First-principles data

CaGdThP$_3$O$_{12}$ (#1) / DFT-r2SCAN (remark: the magnetic order is undecided) / net magnetic moment μ 0.39 μB per atom
YLaTe$_3$ (#63) / DFT-r2SCAN / net magnetic moment μ 0.00 μB per atom
Zn$_3$Pt$_2$La$_3$ (#63) / DFT-r2SCAN / net magnetic moment μ 0.00 μB per atom
Mg2Ge2As3P (C2) / r2SCAN+rVV10 / net magnetic moment μ 0.00 μB per atom
ZnMo8O10 (I41md) / r2SCAN+rVV10 / net magnetic moment μ 0.00 μB per atom
Rh$_3$La (#194) / DFT-r2SCAN / net magnetic moment μ 0.00 μB per atom
NaSn2VO6 (P21/c) / r2SCAN+U / net magnetic moment μ 0.00 μB per atom
KRbCO$_3$ (#14) / DFT-HSE06 / net magnetic moment μ 0.00 μB per atom
Pd$_4$Sc$_3$ (#148) / DFT-r2SCAN / net magnetic moment μ 0.00 μB per atom
V$_{12}$CrAg$_{11}$F$_{72}$ (#12) / DFT-r2SCAN (remark: the magnetic order is undecided) / net magnetic moment μ 0.05 μB per atom
Sc4ZnGa3 (Amm2) / DFT-r2SCAN (remark: the magnetic order is undecided) / net magnetic moment μ 0.17 μB per atom
InSi2Bi (I-42d) / r2SCAN+rVV10 / net magnetic moment μ 0.00 μB per atom
Ni16Ti7RuO32 (P-43m) / DFT-HSE06 (remark: the magnetic order is undecided) / net magnetic moment μ 0.14 μB per atom
Zr2Ni2GaSb (R3m) / r2SCAN+rVV10 / net magnetic moment μ 0.00 μB per atom
ScV3O9 (P21/m) / r2SCAN+rVV10 / net magnetic moment μ 0.00 μB per atom
RbSbB$_2$O$_6$ (#31) / HSE06+D3 / net magnetic moment μ 0.00 μB per atom